DFT results

Task: estimate the r2SCAN+rVV10 result for trimethoxy(propyl)silane adsorbed on bare tungsten(110) (supercell area of 1.13 nm²) (remark: the adsorbed molecule has a nearly broken bond).
Answer: shortest distance from the molecule's Si to the surface's W 2.61 Å, shortest distance from the molecule's O to the surface's W 2.15 Å, elongation of the molecule's most stretched Si-O bond on adsorption 26 % and net Bader charge of the adsorbed molecule -0.95 e